Simulation summary

Within HLE16, a (010)-oriented surface of ordered Cd₀.₅Zn₀.₅O (Pna2₁) (thickness t = 3.4 Å) is found to have an electron affinity of 4.56 eV.
Within HSE06, a (112̄0)-oriented surface of MgZn₃Se₃Te (R3m) (thickness t = 6.2 Å) is found to have a mean distance to the nearest neighbour of 2.457 Å, a distance between the film's outermost nuclei of 4.770 Å and a shortest distance between two atoms of 2.390 Å.
The neutral V_{N} defect in SnGe₂N₄ (I4̄2d) (28-atom host supercell, chemical potentials taken from the elemental phases) was studied in r2SCAN, where its defect formation energy equals 2.00 eV.
Within rigid-ion Morse (force field), MgZnSiO₄ (Imma) is found to have a volume of 9.9 Å³/atom.
TiV₃Rh₄ (I4/mmm) was studied in RPA@r2SCAN, where its energy of formation equals -0.48 eV/atom.
NiFe (R3m) was studied in PBEsol+DMFT, where its largest lasting moment of a d shell in the paramagnet equals 2.082 μB and its largest instantaneous moment of a d shell equals 2.515 μB.
Within HSE06, the Te_{As} defect (next to 2 Hf, 4 Pd and 1 Ti) in Hf₂TiPd₄As₄ (Pm) (1/16 substitution) is found to have a substitution energy of 0.36 eV.
The (110) surface of LaNi3Zn2 (Cmcm) (12.2 Å film) was studied in HSE06, where its density of states within about 0.2 eV of the Fermi level equals 0.416 states/eV per atom.
The Pb_{Mg} defect (14-fold site) in Mg₃La₄Ge (P4/mmm) (1/12 substitution) was studied in PBEsol, where its substitution energy equals -1.16 eV.
The neutral V_{Al} defect in Ag₂CuAl (P2/m) (calculated in a cell of 32 atoms) was studied in HSE06, where its density of states within about 0.4 eV of the Fermi level equals 0.238 states/eV per atom.
Within vdW-DF, a (101̄0)-oriented surface of Sc₃Au₂CuZn₃ (P6̄2m) (thickness t = 6.1 Å) is found to have a work function of 3.13 eV.
The Co_{Ti} defect (6-fold site) in epsilon-TiO (1/18 substitution) was studied in r2SCAN+rVV10, where its density of states within about 0.4 eV of the Fermi level equals 0.213 states/eV per atom, its spin polarisation near the Fermi level equals -3.60 %, its net spin moment of the cell equals 1.898 μB and its largest spin moment on one atom equals 1.684 μB.
Within HSE06, a (100) slab of AgNiO₂ (about 10 Å thick, orientation given in the ordered crystal's axes, with selenium in place of the outermost oxygen) is found to have a density of states within about 0.2 eV of the Fermi level of 0.071 states/eV per atom and a spin polarisation near the Fermi level of 51.09 %.
A (110)-oriented surface of ZnCN₂ (I4̄2d) (thickness t = 6.2 Å) was studied in HSE06, where its surface energy equals 0.32 J/m2.
Within HSE06+D3(BJ), the neutral V_{S} defect (site 3 of 6) in Hf₃ZrS₆Se₂ (P3m1) (calculated in a cell of 48 atoms) (remark: doubtful: a hybrid seldom loses a moment, so this one has probably kept a false state from its start) is found to have a calculated widest gap near the Fermi level of 0.976 eV, a calculated gap between filled and empty levels of 0.000 eV, a net spin moment of the cell of 0.000 μB and a largest spin moment on one atom of 0.042 μB.
Within r2SCAN+D3(BJ), a (010)-oriented surface of Cd₂OS (Cm) (thickness t = 5.8 Å) is found to have a surface energy of 0.76 J/m2.
Within PBEsol, Ba3Mg4Au4 (Immm) is found to have a calculated band gap of 0.00 eV.
Within r2SCAN, the neutral P_{Se} defect (site 4 of 4) in KTiPSe₅ (P1̄) (calculated in a cell of 32 atoms) is found to have a net spin moment of the cell of 1 μB and a largest spin moment on one atom of 0.327 μB.
Within HSE06, the neutral V_{Hf} defect (next to 6 N) in CrHfCN (P3m1) (calculated in a cell of 48 atoms) is found to have a net spin moment of the cell of 31.95 μB and a largest spin moment on one atom of 2.643 μB.
Within LDA, the Ag_{Ti} defect (14-fold site) in ω-Ti (1/36 substitution) (remark: doubtful: it includes the strain energy of another functional's geometry) is found to have a substitution energy of 0.27 eV.
Within PBEsol, a (100)-oriented surface of Rh₂PdSi₂ (P4/mbm) (thickness t = 13.8 Å) is found to have a density of states within about 0.2 eV of the Fermi level of 0.497 states/eV per atom.
Within r2SCAN, IrCo₇ (Fm3̄m) is found to have a density of states within about 0.4 eV of the Fermi level of 0.765 states/eV per atom, a spin polarisation near the Fermi level of -64.09 % and a largest spin moment on one atom of 1.969 μB.
The (010) surface of SrMg3SnN4 (Cm) (3.4 Å film) was studied in WC, where its ionization energy equals 3.24 eV.
Within N12, a (100)-oriented surface of Ta₂MoSi₂ (P4/mbm) (thickness t = 13.1 Å) (remark: doubtful: it includes the strain energy of another functional's geometry) is found to have a surface energy of 2.87 J/m2.